Simulation summary

We ran r²SCAN+rVV10 shifted to the HSE06 gap on C15H8BrNS2 (space group P-1) and found that its Abbe number is 7.6.

We ran r²SCAN+rVV10 on the CuAl (11-2)/Ti3Se4 (10-10) interface and found that its work of separation is 1.25 J/m² and its contact potential is -0.44 eV.

When P63/mcm Ti5Si3(10-10) on I-43d Bi4Ge3O12(110) is calculated with r²SCAN+rVV10 with HSE06 band edges (remark: this method failed a lab check: a barrier's change between two metals on one substrate), the electron barrier is 1.37 eV.

We ran r²SCAN+rVV10 on Ba4 N1 Pt1 (space group C2/m, No. 12) and found that its states at the Fermi level per eV per atom of its element (Ba 5d) is 0.47, its states at the Fermi level per eV per atom of its element (Pt 5d) is 0.037 and its states at the Fermi level per eV per atom of its element (N 2p) is 0.16.

We ran r²SCAN+rVV10 with HSE06 band edges on a film of Bi2Se3O10 (100) on GdAlO3 (001) (remark: 4f levels left out; this method missed its lab check) and found that its conduction offset (film less substrate) is -2.93 eV.

When C1 Ce2 N4 (space group P-3m1, No. 164) (at 300 kelvin) is calculated with DFT (r2SCAN), the lattice thermal conductivity within one 100 nm grain (a) is 8.7 W/(m K), the lattice thermal conductivity within one 100 nm grain (b) is 8.7 W/(m K) and the lattice thermal conductivity within one 100 nm grain (c) is 3.0 W/(m K).

We ran DFT (r2SCAN) on Au1 Ga2 Pd2 (space group P4/mbm, No. 127) and found that its quadrupole coupling size (Au) is 10.3 MHz and its highest NQR line (Au) is 5.14 MHz.

When the 193Ir Mössbauer spectrum of Ir2 La5 Sn1 (space group I4/mcm, No. 140) is calculated with DFT (r2SCAN), the quadrupole splitting (Ir) is -1.25 mm/s, the field gradient Vzz (Ir) is -7.30 ×10²¹ V/m² and the field gradient's asymmetry (Ir) is 0.83.